* hydroxylated α-cristobalite SiO$_2$(101) (single silanols, 4.9 OH/nm²), band of the O-H stretch of weakly hydrogen-bonded OH bonded to Si (the lower in wavenumber of 2 such; 2 modes per cell) at the reacting site before the step O-SiMe3* + Si2Cl6 → O-Si(SiCl3)Cl2* + SiMe3Cl (earlier: SiMe3(NMe2) binds at O-H and loses NMe2 as HNMe2; SiCl3 = trichlorosilyl), 1.6 nm² cell: PBEsol (remark: not checked against measurements; rough, from few k-points) IR intensity per cell summed over both in-plane directions 1100 km/mol
* reaction Si$_2$Cl$_6$* → 2 SiCl$_3$* on Si-terminated NiSi$_2$(111) precovered with 5.2 CH$_2$CHCH$_2$ per nm², 1.15 nm² cell: rev-vdW-DF2 (remark: this method missed its lab check on clean surfaces' barriers; the layer has a lower arrangement that the search missed; the barrier may be too high, as the path starts above the reactants' lowest state; the surface itself rearranges; the layer rearranges into a higher form than its reference, and a lower one may exist; the search may have missed a lower arrangement of the layer; the barrier may be too low, as DFT didn't follow the whole path) apparent activation energy relative to the gas-phase reactant 5.81 eV
* a-InGaZnO (In:Ga:Zn = 5:1:6), O atom (bonded to 1 In, 1 Ga and 2 Zn; 3.76 Å from the defect) at interstitial H (charge -1; as a hydroxyl; nearest metals Zn at 2.3 Å, In at 2.5 Å, Ga at 2.8 Å, In at 3.0 Å and Zn at 3.2 Å): r2SCAN (remark: not checked against measurements; a learned potential made the glass; it may ionize in a larger cell; metals trap two of the electrons, and in HSE06 such forms are almost never as stable as charge +1; includes a lasting rearrangement of the glass; without the cell's charged background, about 0.2 eV higher per unit of positive charge; with the core hole its sign may differ) initial-state ΔBE(O 1s) vs. the O mean in the defect-free film 0.69 eV, O 1s binding energy shift in the initial-state approximation, relative to the same atom without the defect 0.49 eV
* protolytic elimination of HI from Ti(NH$_2$)$_3$I + NH$_3$ to form Ti(NH$_2$)$_4$ in the gas phase: PBE0-D3(BJ)//ωB97X-D3(BJ) (remark: the same calculation in ωB97M-V missed its lab check on transition metals' reaction enthalpies) ΔH$_{rxn}$ at 298 K 97.7 kJ/mol
* polar Pca2₁ phase of Hf$_{0.25}$Zr$_{0.75}$O$_2$ with 12.5 cat.% Al and compensating vacancies on 3.12% of O sites, stress-free, one quasi-random Zr21Hf7Al4O62 cell, single domain, axis 1 the long one and 3 along the polarization as counted from fluorite: r2SCAN+rVV10 (remark: not checked against measurements; a more distorted form of the stress-free polar phase is lower) elastic stiffness constant C$_{44}$ 76 GPa, elastic stiffness constant C$_{55}$ 44 GPa, elastic stiffness constant C$_{66}$ 84 GPa
* amorphous In-Zn-O with In:Zn = 1:3, Zn atom (bonded to 4 O; 4.00 Å from the defect) at an O vacancy (charge +2; the missing O was bonded to 2 In and 1 Zn; nearest metals In at 2.4 Å, In at 2.4 Å, Zn at 2.7 Å, Zn at 3.0 Å and Zn at 3.4 Å): HSE06 on r2SCAN geometries (remark: such values missed their lab check; a learned potential made the glass) QCC C_Q for Zn-67 22.5 MHz
* 4H-silicon carbide (P6$_3$mc), platinum substituting for silicon, 4H polytype, charge -2, spin 1, on the hexagonal site of Si, about C3v symmetry, nucleus: C with 3 Si at 1.82 to 1.83 Å and 1 Pt at 2.09 Å, 2.09 Å from the atom with the most spin, mean of 3 alike: PBEsol on HSE06 geometries (remark: the ground state is unsure; a mean over unlike nuclei or directions) ¹³C isotropic hyperfine parameter a$_{iso}$ 7.71 MHz, anisotropic ¹³C HFC A$_{aniso}$ (A∥ = A$_{iso}$ + 2A_aniso) 7.68 MHz, Voronoi spin population of the atom 0.204 electrons
* a-InGaZnO (In:Ga:Zn = 1:4:1), O atom (bonded to 3 Ga; 3.71 Å from the defect) at an O vacancy (charge +2; the missing O was bonded to 3 In and 1 Ga; nearest metals In at 2.4 Å, In at 2.5 Å, In at 2.5 Å, Ga at 2.5 Å and Ga at 3.2 Å): LAK on r2SCAN geometries (remark: such values missed their lab check; a learned potential made the glass; includes a lasting rearrangement of the glass; the sign means little, as η is near 1) ¹⁷O quadrupole coupling C_Q (eQV_zz/h) -4.16 MHz
* a shorted capacitor of wurtzite AlN (0001) between O-ended RuO2(101) electrodes, 8 cation planes thick, rutile RuO2 strained to fit the film, single domain, polarized from bottom to top, with one N vacancy in the outermost layer at the bottom interface, one per 50 Å², neutral cell, planes counted from the interface that the polarization points away from: r2SCAN+rVV10 (remark: not checked against measurements; an electrode reconstructed; the defect may be spread over several sites) mean net Bader charge on the cations of cation layer 1 2.42 e, mean net Bader charge on the cations of cation layer 2 2.40 e, mean net Bader charge on the cations of cation layer 3 2.40 e, mean net Bader charge on the cations of cation layer 4 2.40 e, mean net Bader charge on the cations of cation layer 5 2.40 e, mean net Bader charge on the cations of cation layer 6 2.40 e
* chromium impurity at the CSL Σ5 (310)[001] symmetric tilt boundary in fcc copper, one solute atom per 0.81 nm²: r2SCAN (remark: not checked against measurements) E$_{seg}$^FS (substitutional site in bulk Cu → as-cleaved surface site, negative = bound) -0.15 eV
* vapor-phase oxidative addition (OA) step MoI$_4$ + HI → MoHI$_5$: ωB97X-D3(BJ) Hirshfeld partial charge on Mo in the reaction product 0.35 e
* hexagonal La2O3 (P-3m1), interstitial Zn: DD-RSH-CAM (remark: r2SCAN misplaces the host's 4f levels; a lower state may be missing; the host's gap may be too wide; this method missed its lab check) (3-/4-) transition level above the valence band 5.54 eV, (3-/4-) transition level below the conduction band 0.69 eV
* a-InGaZnO (In:Ga:Zn = 2:1:3), O atom (bonded to 2 Ga and 1 Zn; 4.00 Å from the defect) at an O vacancy (charge +2; the missing O was bonded to 2 In and 2 Zn; nearest metals Zn at 2.1 Å, In at 2.3 Å, In at 2.3 Å, Zn at 2.4 Å and Zn at 3.5 Å): r2SCAN (remark: not checked against measurements; a learned potential made the glass; without the cell's charged background, about 0.2 eV higher per unit of positive charge; with the core hole its sign may differ) initial-state ΔBE(O 1s) vs. the O mean in the defect-free film 0.57 eV, O 1s binding energy shift in the initial-state approximation, relative to the same atom without the defect 0.02 eV
* the first transition state in the aqueous cleavage of the Al-O bond of AlF2(H2O)-OAl(OH)2(H2O) (a cluster model of Al2O3) by HCl, 3 further explicit waters, etchant at 1 mol/L, its parts already together, a path on which the metal first binds the new group; at this point: Al-Cl forms: B3LYP-D4/C-PCM imaginary frequency (absolute value) 53 cm⁻¹, angle between the incoming and leaving groups at the reaction center 76 °
* Si–N bond cleavage by aqueous HF$_2$⁻ in the silicon nitride cluster model Si(NH$_2$)$_3$-NH$_2$, 4 further explicit waters, etchant at 1 mol/L, associative path: LC-ωPBE-D3(BJ)/SMD//B3LYP-D4 (remark: this method missed its lab check; the change with temperature is unreliable; ωB97M-V's Si-N barriers are far below those from measured etch rates) log10 of the per-bond transition state theory rate in s⁻¹ at 80 °C in 1 M etchant 6.9
* clean monoclinic ZrO$_2$($\bar{1}$11) surface, intact adsorbed CO, coverage 0.75 per nm²: r2SCAN on r2SCAN+rVV10 geometries adsorbate-induced vacuum level shift relative to the adsorbate-free surface -0.15 eV
* Gd in place of Ga at the 180° domain wall on (21-30) in wurtzite GaN, an IDB* with a kink every 2½ cells, whose step moves those kinks, charge 0, one defect per 87 Å² of wall: r2SCAN on r2SCAN+rVV10 geometries (remark: not checked against measurements) E$_{bind}$ (defect–wall, positive when attractive) 0.126 eV, absolute energy difference between the two domains 0.000 eV
* monoclinic hafnium oxide (P2$_1$/c), tin substituting for hafnium neighboring tin substituting for hafnium, charge +1, spin 1/2, about C1 symmetry, nucleus: O with 3 Hf at 2.03 to 2.16 Å, 2.83 Å from the atom with the most spin: r2SCAN on HSE06 geometries electric quadrupole interaction constant eQV_zz/h of O-17 -1.20 MHz, Voronoi spin population of the atom 0.059 electrons
* a regular Si-Si bond with added 2 F near the interface of SiO2 on Si0.5Ge0.5(001) strained to Si, 1.6 Å into the Si0.5Ge0.5 from interface 1: HSE06 (remark: one site in one model; one charge is only metastable; its depth differs with its charge; this method missed its lab check) ε(+2/0) − E$_{VBM}$, Si$_{0.5}$Ge$_{0.5}$ -0.78 eV, ε(+1/0) − E$_{VBM}$, Si$_{0.5}$Ge$_{0.5}$ -1.04 eV
* the gas-phase ligand exchange TaHCl4 + AlH3 → TaH2Cl3 + AlH2Cl: ωB97X-D3(BJ) interatomic distance R(Ta-H) of the newly created bond in the first product 1.74 Å, MBO of the newly formed Ta–H bond in product 1 0.98, Hirshfeld atomic charge of tantalum in product 1 0.57 e, Al-Cl distance (new bond, second product) 2.10 Å, Mayer bond order of the second product's new aluminum–chlorine bond 1.18, Hirshfeld charge on Al in the second product 0.52 e
* perovskite CaTiO3 with 1 Mg for Ti and 1 W for Ti in 8 formula units, lowest arrangement found, stress-free, space group P1, pseudocubic axes a ≤ b ≤ c: LDA (remark: not checked against measurements; the cell is polar, so this may be a frozen ferroelectric's response; includes local shifts around the defects) polarization estimated from nominal ionic charges 2.6 μC/cm²
* aluminum nitride (AlN), nickel substituting for aluminum, charge -1, 2 unpaired electrons, no free-carrier scattering, 1e20 defects/cm³, averaged over directions: r2SCAN + T-matrix and Boltzmann transport (remark: this method missed its lab check on dopants that give free carriers; leaves out scattering by the defect's spin or reorientation) κ$_{lat}$ at 300 K with the defects modeled as pure mass disorder 220 W/(m K)
* rock salt ZnO with Ga on 4.17% of the cation sites and compensating vacancies on 2.08% of the cation sites, stress-free, one quasi-random Zn45Ga2O48 cell: HSE06 on r2SCAN+rVV10 geometries (remark: this method missed its lab check) theoretical bandgap energy (counting any defect levels) 2.8 eV
* reaction CoCp(CO)2* → Co(cyclo[CCHCHCHCH])(CO)2* + H* on Co/Si-terminated CoSi(100) precovered with 14.1 Si per nm², 1.56 nm² cell: RPBE//rev-vdW-DF2 (remark: the barrier may be too high, as the path starts above the reactants' lowest state; the surface itself rearranges) apparent activation energy relative to the gas-phase reactant 1.34 eV
* As$_2$Se$_3$ (amorphous), reaction As-Se + HCl → As-Cl + H-Se of one molecule with one As-Se bond, at one 2.41 Å bond picked as typical, with the attacked As bonded to 3 Se, and the leaving Se to 2 As at an angle of 93° to the bond: PBE0-D3(BJ) on r2SCAN+rVV10 geometries (remark: barely checked against measurements; a learned potential made the glass; probably about 0.2 eV too low, to judge by coupled cluster on molecules; the highest of 2 saddles; next to no barrier is left with zero-point energy) barrier height from the molecule's lowest-energy configuration adjacent to the bond 0.07 eV
* gas-phase dissociative ionization e⁻ + Cu(nacnac)(NCMe) → Cu(nacnac) + MeCN⁺ + 2 e⁻, NCMe: acetonitrile, nacnac: N,N'-dimethyl-2,4-pentanediiminato: PBE0-D3(BJ)//ωB97X-D3(BJ) (remark: not checked against measurements) thermochemical threshold E$_{th}$(0 K) 12.77 eV
* polar orthorhombic (Pca21) HfO2 with Ce on 12.5% of the cation sites, (111) film at +2% biaxial strain, one quasi-random Hf28Ce4O64 cell, uniform polarization reversal with oxygen crossing the cation planes, through Pbcm: LDA (remark: the same calculation in r2SCAN+rVV10 missed its lab check; real films switch at far lower fields) intrinsic coercive field for forward switching, from the steepest slope of the energy path 18.3 MV/cm, intrinsic coercive field from the maximum slope of the switching path, backward 18.4 MV/cm
* P63mc GaN containing 1.2×10²¹ cm⁻³ of Mn_Ga substitutional defects (2.78% of Ga sites), periodic array of neutral dopants, at the undoped r2SCAN lattice, site symmetry 3m, no spin-orbit coupling: TASK on r2SCAN geometries (remark: not checked against measurements) theoretical band gap E$_g$ of the undoped host 2.987 eV
* diffusion of C through the fcc Au lattice: RPBE (remark: the same calculation in r2SCAN missed its lab check) substitutional carbon energy relative to the most stable carbon state there 0.56 eV, relative energy of interstitial C, referenced to the most stable C state there 0.00 eV
* gallium nitride (GaN), sulfur substituting for nitrogen neighboring a nitrogen vacancy, in its lowest form at each charge: r2SCAN (remark: the pair may not be bound; not checked against measurements) (2+/1+) double donor level above the valence band 1.77 eV, ∂(ε(+2/+1) − E$_{VBM}$)/∂P -10 meV/GPa, pressure coefficient of E$_C$ − ε(+2/+1) 46 meV/GPa
* adsorbate-free TiN(100), reaction CoCp(CO)2 → Co(C5H5)(CO)* + CO* (dissociative adsorption), 1.16 nm² cell: rev-vdW-DF2//r2SCAN+rVV10 (remark: not checked against measurements; its electronic state is in doubt) adsorption energy prior to reaction, negative for binding -0.94 eV
* wurtzite beryllium oxide, fluorine substituting for oxygen neighboring fluorine substituting for oxygen, charge -2, atom: F with 2 Be at 1.53 to 1.67 Å, part of the defect: HSE06 ΔSCF on r2SCAN geometries (remark: such values missed their lab check, which had only other elements) F 1s core-level binding energy shift relative to substitutional F on the O site in charge state +1 -4.07 eV